First-principles data

InNH2 (R3m, rhombohedral) was studied in PBEsol on HSE06 bands + spin-orbit coupling (remark: doubtful: the k-mesh, or the interpolation on it, may be too coarse), where its electron mobility (directional average, 300 K) equals 139.0 cm2/V·s and its electron mobility in the ab plane at 300 K equals 147.6 cm2/V·s.

Within DFT-PBEsol, SrP4 (P21/c, monoclinic) is found to have an average volume per atom of 24.7 A^3/atom.

ZrCu2In (Pmmm, orthorhombic) was studied in DFT-HSE06, where its calculated bandgap energy equals 0.00 eV.

Ir4Pd (I4/m, tetragonal) was studied in DFT-PBEsol, where its density of electronic states g(E) within roughly 0.4 eV on either side of the Fermi level equals 1.075 states/eV per atom and its highest zone-center phonon frequency of the computed cell equals 215.9 cm⁻¹.

HgNi (Pm-3m) (-2.25% biaxial strain in the (001) plane) was studied in DFT-PBEsol, where its softest optical mode frequency at q = 0 (negative if unstable) equals 179.2 cm⁻¹.

V2Ni4AlGa5 (I4/mmm) was studied in PET-OMat-S (machine-learned potential), where its ΔHf equals -0.35 eV/atom.

cubic RuTe2 (P = 3 GPa) was studied in DFT (LDA), where its bulk modulus B0 equals 154 GPa.

Within DFT-r2SCAN, B4NAs3 (Pmm2, orthorhombic) (remark: without LO-TO splitting) is found to have a highest phonon wavenumber at q = 0 (without LO–TO splitting) of 871 cm⁻¹.